* amorphous SiO<sub>2</sub> with 4.1 OH/nm², reaction [C5H8N2]H* + RuO4 → [C5H8N2]ORuO2(OH)* at a full inhibitor layer of 1,3-dimethylimidazol-2-ylidene (bound by IMe + H* → C5H9N2*; 0.7 per nm²), 1.45 nm² cell, gas at 10 Pa: transition-state theory on r²SCAN+rVV10 (remark: not checked against measurements; one patch of a glass that a learned potential made; the slab has a lower form; with estimated vibrations) activation energy for reaction out of the adsorbed state from the Arrhenius equation at 250 °C 1.05 eV, log10 of the attempt frequency for reaction from the adsorbed state in s⁻¹ at 250 °C 11.6, lg(k/s⁻¹) for the reaction starting from the adsorbed state, 250 °C 1.5, log10 of the reverse rate constant in s⁻¹ at 250 °C -10.1, log10 of the reaction probability per impingement at T = 250 °C -8.4
* NH<sub>2</sub>/NH-terminated amorphous Si<sub>3</sub>N<sub>4</sub> (4.3 NH<sub>2</sub>/nm², 4.3 NH/nm²), reaction N-H* + Ru(EtCp)2 → N-Ru(EtCp)* + EtCpH (Ru(EtCp)2 = bis(ethylcyclopentadienyl)ruthenium) at a full inhibitor layer of acetic acid (bound by AcOH + NH2* → C2H3O2* + NH3; 4.3 per nm²), less one molecule per cell,, 1.16 nm² cell, gas at 10 Pa: transition-state theory on rev-vdW-DF2//r²SCAN+rVV10 (remark: not checked against measurements; a spectator ligand has slipped on or left its metal; an unconfirmed saddle; its edge-sharing tetrahedra may be unusually reactive; one patch of a glass that a learned potential made; the slab has a lower form; with estimated vibrations) activation energy for reaction out of the adsorbed state from the Arrhenius equation at 250 °C 2.93 eV, lg(k/s⁻¹) for the reaction starting from the adsorbed state, 250 °C -15.2, log10 of the reverse rate constant in s⁻¹ at 250 °C 6.0, log10 of the reaction probability per impingement at T = 250 °C -26.8
* bare Ru(0001), reaction thiophene → C4H3S* + H* (by C-H scission), 1.01 nm² cell, gas at 10 Pa: transition-state theory on optB88-vdW//r²SCAN+rVV10 (remark: r2SCAN+rVV10 missed its lab check on sticking probabilities; with estimated vibrations) activation energy for reaction out of the adsorbed state from the Arrhenius equation at 250 °C 0.82 eV, lg(k/s⁻¹) for the reaction starting from the adsorbed state, 250 °C 5.6, log10 of the reverse rate constant in s⁻¹ at 250 °C 8.2, log10 of the reaction probability per impingement at T = 250 °C 0.0
* clean tungsten (110) surface, reaction Mo(NMe2)4 → Mo(NMe2)3* + NMe2* (Mo(NMe2)4 = tetrakis(dimethylamido)molybdenum) at a full inhibitor layer of aniline (bound by aniline → C6H6N* + ½ H2; 2.0 per nm²), less one molecule per cell,, 1.48 nm² cell, gas at 10 Pa: transition-state theory on optB88-vdW//r²SCAN+rVV10 (remark: not checked against measurements; with estimated vibrations) activation energy for reaction out of the adsorbed state from the Arrhenius equation at 250 °C 0.10 eV, lg(k/s⁻¹) for the reaction starting from the adsorbed state, 250 °C 12.1, log10 of the reverse rate constant in s⁻¹ at 250 °C 5.6, log10 of the reaction probability per impingement at T = 250 °C 0.0